Calculated properties

Q: What does DFT (r2SCAN) give for Ti3TlC (Pm-3m)?
A: The net magnetic moment μ is 0.00 μB per atom.

Task: estimate the DFT (r2SCAN) result for ScTi7Al24 (P4/mmm).
Answer: net magnetic moment μ 0.00 μB per atom